Calculated properties

At the r²SCAN level, BaMo$_2$O$_5$(SeO$_3$)$_2$ (Cmc2$_1$, orthorhombic) shows a F$_{vib}$(50 K) of 68 meV atom⁻¹, a F$_{vib}$(100 K) of 66 meV atom⁻¹, a F$_{vib}$(200 K) of 53 meV atom⁻¹, a F$_{vib}$(298 K) of 34 meV atom⁻¹, a F$_{vib}$(600 K) of -62 meV atom⁻¹ and a F$_{vib}$(1000 K) of -244 meV atom⁻¹.
At the r²SCAN level, Sr$_3$(BO$_3$)$_2$ (R$\bar{3}$c, rhombohedral) shows a F$_{vib}$(50 K) of 83 meV atom⁻¹, a F$_{vib}$(100 K) of 81 meV atom⁻¹, a F$_{vib}$(200 K) of 71 meV atom⁻¹, a F$_{vib}$(298 K) of 53 meV atom⁻¹, a F$_{vib}$(600 K) of -33 meV atom⁻¹ and a F$_{vib}$(1000 K) of -200 meV atom⁻¹.
At the r²SCAN+rVV10 level, Y$_3$In$_3$ZrTe$_8$ (R$\bar{3}$m, rhombohedral) shows a F$_{vib}$(50 K) of 17 meV atom⁻¹, a F$_{vib}$(100 K) of 9 meV atom⁻¹, a F$_{vib}$(200 K) of -22 meV atom⁻¹, a F$_{vib}$(298 K) of -65 meV atom⁻¹, a F$_{vib}$(600 K) of -240 meV atom⁻¹ and a F$_{vib}$(1000 K) of -533 meV atom⁻¹.
At the r²SCAN+U+rVV10 level, MoO(PO$_4$) (P4/n, tetragonal) shows a F$_{vib}$(50 K) of 93 meV atom⁻¹, a F$_{vib}$(100 K) of 92 meV atom⁻¹, a F$_{vib}$(200 K) of 85 meV atom⁻¹, a F$_{vib}$(298 K) of 73 meV atom⁻¹, a F$_{vib}$(600 K) of 3 meV atom⁻¹ and a F$_{vib}$(1000 K) of -141 meV atom⁻¹.